an O vacancy in amorphous InGaZnO4, 168-atom sample no. 7, Fermi level at the conduction band minimum, against ½O2 / hybrid DFT (HSE06) (remark: a learned potential made the glass; not checked against measurements) / E_f at the most stable site (q = +2) 1.83 eV / E_f at the most stable site (q = 0) 2.44 eV
V_O in amorphous In-Zn-O (In:Zn = 1:5 at. ratio), 150-atom supercell, sample 1, EF at the CBM, referenced to ½O2 / HSE06 (relaxed in HSE06) (remark: a learned potential made the glass; not checked against measurements) / E_f at the most stable site (q = 0) 2.16 eV
oxygen vacancy in amorphous In–Ga–Zn–O (In:Ga:Zn = 1:1:4), 156-atom supercell, sample 4, EF at the CBM, referenced to ½O2 / hybrid DFT (HSE06) (remark: a learned potential made the glass; not checked against measurements; corrected for the glass's own relaxation) / E_f at the most stable site (q = +2) 2.33 eV / E_f at the most stable site (q = 0) 2.41 eV
interstitial H in amorphous In-Ga oxide (In:Ga = 1:2), 180-atom sample no. 5, Fermi level at the conduction band minimum, against ½H2 / HSE06 (relaxed in HSE06) (remark: a learned potential made the glass; not checked against measurements) / E_f at the most stable site (q = +1) -0.72 eV / defect formation energy at the lowest-energy site (q = -1, only the hydride counted for q = -1) 0.54 eV
interstitial hydrogen in amorphous indium gallium zinc oxide (In:Ga:Zn = 2:1:1), 171-atom supercell, sample 7, EF at the CBM, referenced to ½H2 / hybrid DFT (HSE06) (remark: a learned potential made the glass; not checked against measurements) / E_f at the most stable site (q = +1) -1.18 eV / defect formation energy at the lowest-energy site (q = -1, only the hydride counted for q = -1) 0.63 eV
interstitial hydrogen in amorphous indium gallium zinc oxide (In:Ga:Zn = 1:3:6), 154-atom supercell, sample 7, EF at the CBM, referenced to ½H2 / DFT (r2SCAN) (remark: a learned potential made the glass; not checked against measurements) / E_f at the most stable site (q = +1) -0.81 eV / defect formation energy at the lowest-energy site (q = -1, only the hydride counted for q = -1) 0.35 eV
interstitial H in amorphous Ga-Zn-O with an Ga/Zn atomic ratio of 5/1, 174-atom supercell, sample 5, EF at the CBM, referenced to ½H2 / DD-PBE0 (remark: a learned potential made the glass; not checked against measurements) / E_f at the most stable site (q = +1) 0.37 eV / defect formation energy at the lowest-energy site (q = -1, only the hydride counted for q = -1) -0.57 eV / lowest formation energy over all sites for a hydroxyl next to two trapped electrons at charge -1 -0.70 eV
interstitial H in amorphous In-Ga oxide (In:Ga = 2:1), 180-atom sample no. 2, Fermi level at the conduction band minimum, against ½H2 / HSE06 (relaxed in HSE06) (remark: a learned potential made the glass; not checked against measurements; includes a lasting rearrangement of the glass) / lowest formation energy over all sites for a hydroxyl next to two trapped electrons at charge -1 0.59 eV
interstitial H in amorphous Ga2O3, 180-atom sample no. 2, Fermi level at the conduction band minimum, against ½H2 / DFT (r2SCAN) (remark: a learned potential made the glass; not checked against measurements; includes a lasting rearrangement of the glass) / lowest formation energy over all sites for a hydroxyl next to two trapped electrons at charge -1 0.31 eV
interstitial hydrogen in amorphous indium gallium zinc oxide (In:Ga:Zn = 2:1:3), averaged over samples, Fermi level at EC, chemical potential from ½H2 / HISS (remark: a learned potential made the glass; not checked against measurements) / E_f at the most stable site (q = +1) -1.00 eV / defect formation energy at the lowest-energy site (q = -1, only the hydride counted for q = -1) 0.36 eV
interstitial H in amorphous In-Zn-O with an In/Zn atomic ratio of 5/1, averaged over samples, Fermi level at EC, chemical potential from ½H2 / HISS (remark: a learned potential made the glass; not checked against measurements) / E_f at the most stable site (q = +1) -1.36 eV / defect formation energy at the lowest-energy site (q = -1, only the hydride counted for q = -1) 0.54 eV
interstitial H in amorphous In-Ga oxide (In:Ga = 1:5), 180-atom sample no. 7, Fermi level at the conduction band minimum, against ½H2 / DFT (r2SCAN) (remark: a learned potential made the glass; not checked against measurements; includes a lasting rearrangement of the glass) / lowest formation energy over all sites for a hydroxyl next to two trapped electrons at charge -1 0.39 eV